Computed values

formula  case  functional  remark  Co 2p3/2 chemical shift referenced to the substrate's own Co 2p3/2 line [eV]
bare Co(0001) surface  Co atom (in C10H8Co; bonded to 10 C, and to Co of the surface) of reacted CoCp2 (split into C10H8Co (on Co) and 2 × H (on Co)), at a coverage of 1.19/nm²  PBEsol ΔSCF on r²SCAN+rVV10 geometries  its lab check passed, but had no case like this; other products may be lower; less sure for a transition metal in a compound  1.14
CoSi₂(111) without adsorbates, its outer trilayer consisting of one Co plane between two Si planes  surface Co atom (bonded to 7 Si, and to Cl of the adsorbate; 0.5 Å below the adsorbate-free surface's top heavy atom) beside reacted BCl3 (split into BCl2 (on Co and Si) and Cl (on Co and Si)), at a coverage of 0.91/nm²  RPBE ΔSCF on r²SCAN+rVV10 geometries  its lab check passed, but had no case like this; other products may be lower  -0.32